We ran a mean-field microkinetic model on rev-vdW-DF2 (worse than guessing on published processes) on thermal ALD of Cu on Cu(111) from Cu(hfac)(cod), then NH3, then H2 (doses: 10 Pa for 2 s then 100 Pa for 10 s then 100 Pa for 10 s, with 5 s purges, cod: 1,5-cyclooctadiene, hfac: hexafluoroacetylacetonate) (remark: this model missed its lab check; the precursor already loosens a ligand as it lands; the model has no sink for the precursor's carbon, so any that stays limits growth; no growth of Cu, with solid C favoured; that may be false, as this functional puts deposition too far uphill; not yet steady; a gap in growth may be false, as a full layer can jam in the model) and found that its net growth per cycle (GPC) of Cu at 100 °C is 0.036 atoms/nm².